formula, symmetry, case, theory, calculated energy band gap [eV], lab value
KCN, Pnma, -, DFT-HSE06, 6.90, -
Sc2Se, #139, -, HISS, 0.00, -
LiCd2GaTe4, I-42m, at 6 GPa, DD-RSH-CAM, 2.70, -
CdGaAlSTe2Se, #1, -, DFT-PBEsol, 1.47, -
trigonal barium silicide, #164, shear strain of +1.8% between the [0001] and [1-100] directions, DFT-HSE06, 0.00, unstrained BaSi2 (Pnma): band gap 1.3 eV
Rb3PSe4, #217, -, DFT-HSE06, 2.94, -
La2InCd, #123, -, DFT-HSE06, 0.00, -
SnZnS2, #160, (0001) in-plane biaxial strain of -0.75%, DFT (LDA), 0.66, -
V3CN2, #38, with the lattice vectors of Ta3CN2, DFT (LDA), 0.00, -
DyMn2Si2, #139, -, DFT-HSE06, 0.00, -
BaCoPtP2, I-4m2, on the lattice of BaCoNiP2, DFT-r2SCAN, 0.00, -
Mg3HgS4, #215, "+3% biaxial strain in (110), no Poisson relaxation", DFT-HSE06, 2.69, -